{"formula": "hexagonal gallium nitride", "sg": "P63mc, hexagonal", "case": "wurtzite structure, in tension along [2-1-13], other stresses relaxed", "xc": "DFT-r2SCAN", "bond distance r_Ga–N (bond with the largest elongation, ε_tensile = 12.5%) [Å]": 2.066, "bond distance r_Ga–N (bond with the largest elongation, ε_tensile = 15%) [Å]": 2.098, "bond distance r_Ga–N (bond with the largest elongation, ε_tensile = 17.5%) [Å]": 2.135, "bond distance r_Ga–N (bond with the largest elongation, ε_tensile = 20%) [Å]": 2.202, "bond distance r_Ga–N (bond with the largest elongation, ε_tensile = 21.2%) [Å]": 2.255, "bond distance r_Ga–N (bond with the largest elongation, ε_tensile = 22.5%) [Å]": 2.535}